DFT-r2SCAN run on Ba2MgAu6Si (R-3m) finished: spectral extent of optical hyperbolicity = 0.00 eV, mean ε2 over 800–2500 nm (interband only, no Drude term) = 35
DFT-r2SCAN run on Sc₁₁Ag₄Al₉ intermetallic (Cmmm) finished: spectral extent of optical hyperbolicity = 0.00 eV, mean ε2 over 800–2500 nm (interband only, no Drude term) = 35
DFT-r2SCAN run on Ba₂Ag₄Ga₃Al intermetallic (P4̄m2) finished: spectral extent of optical hyperbolicity = 0.00 eV, mean ε2 over 800–2500 nm (interband only, no Drude term) = 36
DFT-r2SCAN run on BaScMgPt₂ intermetallic (I4̄m2) finished: spectral extent of optical hyperbolicity = 0.00 eV, mean ε2 over 800–2500 nm (interband only, no Drude term) = 31
DFT-r2SCAN run on CaPt₄Sn₂ intermetallic (P4₂/mnm) finished: spectral extent of optical hyperbolicity = 0.00 eV, mean ε2 over 800–2500 nm (interband only, no Drude term) = 33
DFT-r2SCAN run on TaNb₂W intermetallic (P4/mmm) finished: spectral extent of optical hyperbolicity = 0.00 eV, mean ε2 over 800–2500 nm (interband only, no Drude term) = 12
DFT-r2SCAN run on Fe2Co3 (I4/mmm) finished: spectral extent of optical hyperbolicity = 0.00 eV, mean ε2 over 800–2500 nm (interband only, no Drude term) = 20
DFT-r2SCAN run on Mg₇Zn₂ intermetallic (P3̄m1) finished: spectral extent of optical hyperbolicity = 0.00 eV, mean ε2 over 800–2500 nm (interband only, no Drude term) = 76
DFT-r2SCAN run on SrPd₂Zn₄ intermetallic (P4₂/mnm) finished: spectral extent of optical hyperbolicity = 0.00 eV, mean ε2 over 800–2500 nm (interband only, no Drude term) = 22
DFT-r2SCAN run on Ca₃MgCu₃ intermetallic (Cmcm) finished: spectral extent of optical hyperbolicity = 0.00 eV, mean ε2 over 800–2500 nm (interband only, no Drude term) = 35
DFT-r2SCAN run on SrNiRhAl₅ intermetallic (Imm2) finished: spectral extent of optical hyperbolicity = 0.00 eV, mean ε2 over 800–2500 nm (interband only, no Drude term) = 37
DFT-r2SCAN run on CaPt5Si2 (Immm) finished: spectral extent of optical hyperbolicity = 0.00 eV, mean ε2 over 800–2500 nm (interband only, no Drude term) = 34
DFT-r2SCAN run on La2Ni4ZnSn3 (P-4m2) finished: spectral extent of optical hyperbolicity = 0.00 eV, mean ε2 over 800–2500 nm (interband only, no Drude term) = 27
DFT-r2SCAN run on CaPdAuGa₂ intermetallic (I4̄m2) finished: spectral extent of optical hyperbolicity = 0.00 eV, mean ε2 over 800–2500 nm (interband only, no Drude term) = 36
DFT-r2SCAN run on La₃Hg₂ intermetallic (I4/mmm) finished: spectral extent of optical hyperbolicity = 0.00 eV, mean ε2 over 800–2500 nm (interband only, no Drude term) = 40
DFT-r2SCAN run on NiCu₃Zn₂ intermetallic (C2/m) finished: spectral extent of optical hyperbolicity = 0.00 eV, mean ε2 over 800–2500 nm (interband only, no Drude term) = 43
DFT-r2SCAN run on Y₄Mg₃Pt₂ intermetallic (P2/m) finished: spectral extent of optical hyperbolicity = 0.00 eV, mean ε2 over 800–2500 nm (interband only, no Drude term) = 37
DFT-r2SCAN run on Ta₃NbRu intermetallic (C2/m) finished: spectral extent of optical hyperbolicity = 0.00 eV, mean ε2 over 800–2500 nm (interband only, no Drude term) = 58
r2SCAN+rVV10 run on barium hafnium sulfide (BaHf₄S₈) (R3̄m) finished: spectral extent of optical hyperbolicity = 1.07 eV, mean ε2 over 800–2500 nm (interband only, no Drude term) = 0.74
DFT-r2SCAN run on AcIrSbO (P4/nmm) finished: spectral extent of optical hyperbolicity = 0.39 eV, mean ε2 over 800–2500 nm (interband only, no Drude term) = 6.2
DFT-r2SCAN run on KYCu2P2 (P-3m1) finished: spectral extent of optical hyperbolicity = 0.33 eV, mean ε2 over 800–2500 nm (interband only, no Drude term) = 0.38
r2SCAN+rVV10 run on calcium iron ruthenium boride (Ca₂FeRuB₂) (P4̄m2) finished: spectral extent of optical hyperbolicity = 0.00 eV, mean ε2 over 800–2500 nm (interband only, no Drude term) = 27
DFT-r2SCAN run on In₄Ga₂Bi intermetallic (Cmmm) finished: spectral extent of optical hyperbolicity = 0.00 eV, mean ε2 over 800–2500 nm (interband only, no Drude term) = 70
DFT-r2SCAN run on Ta4Pt5Zn (P4/mmm) finished: spectral extent of optical hyperbolicity = 0.00 eV, mean ε2 over 800–2500 nm (interband only, no Drude term) = 35